Computed values

[RPBE on r2SCAN geometries] chlorine-modified monoclinic HfO2(-111) (formerly bare, O substituted by 2 Cl, 0.8 per nm²), recoil ejection of HfCl from the surface, kick along the outward normal to the entire HfCl group with the ligands it shares with neighbours, 6 Hf–O and 1 Cl–Hf surface bonds, Hf 2.45 Å beneath the top atom, cell area 1.31 nm², 0 K (remark: not checked against measurements): frozen-atom removal energy (to take neutral HfCl far away with every atom frozen) = 18.88 eV
[RPBE on r2SCAN geometries] Si(110), with one H on each top Si atom, then modified (added HCl: 3.2 per nm²), recoil ejection of H from the surface, kick along the outward normal to the H atom, which has 1 H-Si bond to the surface and lies 0.97 Å below the highest atom, 1.25 nm² cell at 0 K (remark: the same calculation in r2SCAN missed its lab check on differences between elements' cohesive energies): frozen-atom removal energy (to take neutral H far away with every atom frozen) = 3.55 eV